When gaseous Mo(EtCp)(CO)2(NO) (name: dicarbonyl(ethylcyclopentadienyl)(nitrosyl)molybdenum) is calculated with ωB97X-D3(BJ), the C-Mo-N angle is 92 degrees and the EtCp-Mo-N angle is 131 degrees.